Simulation summary

[r2SCAN+rVV10] NaMgAl₁₃Te₂₀(100) surface [P1] (remark: perhaps lowered by a distortion): surface energy = 0.4 J/m²
[r2SCAN+rVV10] TiVO₄(10-1) surface [P2₁/m]: surface energy = 0.8 J/m²
[DFT (r2SCAN)] MgHf₂TiN₄(10-11) surface [P-3m1]: surface energy = 1.5 J/m²
[DFT (r2SCAN)] NaGe₁₀MoTe₈Se₄(11-20) surface [P3m1]: surface energy = 0.3 J/m²
[DFT (r2SCAN)] pyrochlore Y₂Mn₂O₇(110) surface (remark: may be polar): surface energy = 1.6 J/m²
[DFT (r2SCAN)] Cu3AsS4 [Pmn21], (010) surface: surface energy = 0.3 J/m²
[r2SCAN+rVV10] InGaTe₃(110) surface [Cc] (remark: perhaps lowered by a distortion): surface energy = 0.5 J/m²
[r2SCAN+rVV10] B₄As₃S₄(10-13) surface [P312] (remark: may be polar): surface energy = 0.7 J/m²
[r2SCAN+rVV10] CaSnTe₂(110) surface [P4/nmm]: surface energy = 0.4 J/m²
[r2SCAN+rVV10] Zn2GeTe4 [I-4], (103) surface: surface energy = 0.5 J/m²
[DFT (r2SCAN)] B₂AsP(116) surface [I-42d] (remark: may be polar): surface energy = 1.8 J/m²
[r2SCAN+rVV10] MgCdSb₄SiBr₈(20-3) surface [Cm] (remark: may be polar): surface energy = 0.3 J/m²